PW91 predicts that Al₂NiTa (I4/mmm, no. 139) (in the TaNiGa₂ lattice) has an average DOS within approximately ±0.2 eV of the Fermi level of 0.985 states/eV per atom, a mean Fermi speed of 2.333 10⁵ m/s and a maximum spin magnetic moment on a single atom of 0.000 Bohr magnetons.

PBEsol gives TaBSn₂ (P3m1, no. 156) an average DOS within approximately ±0.2 eV of the Fermi level of 0.273 states/eV per atom and a mean Fermi speed of 3.198 10⁵ m/s.

r2SCAN gives TaSe₂ (P6₃/mmc, no. 194) an average DOS within approximately ±0.2 eV of the Fermi level of 0.774 states/eV per atom.

PBE gives Cd₂Pd₂Y₃Li (R3̄m, no. 166) an average DOS within approximately ±0.2 eV of the Fermi level of 0.856 states/eV per atom.

PBE predicts that ordered NbW₀.₇₅Mo₀.₂₅ (Pm, no. 6) ((001) in-plane biaxial strain of -1.5%) has an average DOS within approximately ±0.2 eV of the Fermi level of 0.619 states/eV per atom, an energy difference ΔE with respect to the unstrained lattice of 7.203 meV per atom and a ⟨σ∥⟩ (tension positive) of -4.467 GPa.

PBEsol predicts that TiAg (P4/nmm) (on the lattice of TiCu) has an average DOS within approximately ±0.2 eV of the Fermi level of 0.468 states/eV per atom, a mean Fermi speed of 4.776 10⁵ m/s, a Drude ħω_p (rms average over x, y and z) of 4.564 eV, an ωp (basal plane) of 4.902 eV, a ħω_p,c of 3.800 eV and a direction-averaged ρλ of 11.53 10⁻¹⁶ Ω m².

PBE predicts that Ga₂S₂Te (I4/mmm, no. 139) (in the In₂S₂Te lattice) has an average DOS within approximately ±0.2 eV of the Fermi level of 0.938 states/eV per atom.

PBE predicts that Cu₃Ni₂Co (Pmmm, no. 47) (-1% uniaxial strain parallel to [010]) has an average DOS within approximately ±0.2 eV of the Fermi level of 0.806 states/eV per atom, a spin polarization near EF of -55.54 %, a maximum spin magnetic moment on a single atom of 1.739 Bohr magnetons, an energy difference ΔE with respect to the unstrained lattice of 0.375 meV per atom and an axial stress under uniaxial loading (tensile positive) of -1.031 GPa.

LDA predicts that Ti4CN3 (Cmmm) (-1% biaxial strain in the (001) plane) has an average DOS within approximately ±0.2 eV of the Fermi level of 0.341 states/eV per atom, an energy difference ΔE with respect to the unstrained lattice of 3.895 meV per atom and a ⟨σ∥⟩ (tension positive) of -6.878 GPa.

WC predicts that PbCdPtFe (P4mm, no. 99) has an average DOS within approximately ±0.2 eV of the Fermi level of 0.982 states/eV per atom, a mean Fermi speed of 2.676 10⁵ m/s, a spin polarization near EF of -67.67 % and a maximum spin magnetic moment on a single atom of 2.698 Bohr magnetons.

PBE gives Ta₄HfC₅ (C2/m, no. 12) an average DOS within approximately ±0.2 eV of the Fermi level of 0.268 states/eV per atom.

PBE predicts that Co₄WTi (F4̄3m, no. 216) (+2.25% biaxial (111) strain at constant perpendicular cell length) has an average DOS within approximately ±0.2 eV of the Fermi level of 1.658 states/eV per atom, a spin polarization near EF of -21.33 %, a maximum spin magnetic moment on a single atom of 0.666 Bohr magnetons, an energy difference ΔE with respect to the unstrained lattice of 19.36 meV per atom and a ⟨σ∥⟩ (tension positive) of 11.02 GPa.

r2SCAN predicts that SnSb (Pm3̄m, no. 221) (in the BiSb lattice) has an average DOS within approximately ±0.2 eV of the Fermi level of 0.601 states/eV per atom and a mean Fermi speed of 12.21 10⁵ m/s.

optB88-vdW predicts that ReMoTe₄ (P6̄m2, no. 187) has an average DOS within approximately ±0.2 eV of the Fermi level of 0.668 states/eV per atom.

WC predicts that TiSe (P6₃/mmc, no. 194) has an average DOS within approximately ±0.2 eV of the Fermi level of 0.571 states/eV per atom.

PBE gives ordered Hf₀.₅Zr₀.₅N (P4/mmm, no. 123) an average DOS within approximately ±0.2 eV of the Fermi level of 0.309 states/eV per atom and a mean Fermi speed of 10.08 10⁵ m/s.

PBE predicts that C15 Pt₂La (Fd3̄m, no. 227) has an average DOS within approximately ±0.2 eV of the Fermi level of 0.405 states/eV per atom, an arithmetic mean of the Voigt and Reuss shear moduli of 67.20 GPa, an isotropic Young's modulus in the Voigt–Reuss–Hill (VRH) scheme of 175.9 GPa, a second-order elastic constant C11 of 221.2 GPa, a second-order elastic constant C12 of 119.8 GPa and a second-order elastic constant C44 of 81.19 GPa.

PBE gives InAuSe₂ (P3m1, no. 156) (in the AuInS₂ lattice) an average DOS within approximately ±0.2 eV of the Fermi level of 0.189 states/eV per atom and a mean Fermi speed of 3.769 10⁵ m/s.

r2SCAN predicts that CuZn (Pm-3m) (on the lattice of AuZn) has an average DOS within approximately ±0.2 eV of the Fermi level of 0.271 states/eV per atom and a mean Fermi speed of 13.61 10⁵ m/s.

revPBE predicts that CrNb₂Si₆ (C222, no. 21) has an average DOS within approximately ±0.2 eV of the Fermi level of 0.423 states/eV per atom.

PW91 gives Nb₂TaC₃ (Immm, no. 71) (-1.5% uniaxial strain parallel to [001]) an average DOS within approximately ±0.2 eV of the Fermi level of 0.339 states/eV per atom.

PBE+D2 predicts that InCuSe₂ (R3m, no. 160) ((101̄0) in-plane biaxial strain of -2.25%) has an average DOS within approximately ±0.2 eV of the Fermi level of 0.132 states/eV per atom.

PBE predicts that SnCuPd₂ (P6̄m2, no. 187) has an average DOS within approximately ±0.2 eV of the Fermi level of 0.393 states/eV per atom and a mean Fermi speed of 6.473 10⁵ m/s.

SCAN predicts that NiPtGe₃ (P3m1, no. 156) has an average DOS within approximately ±0.2 eV of the Fermi level of 0.461 states/eV per atom.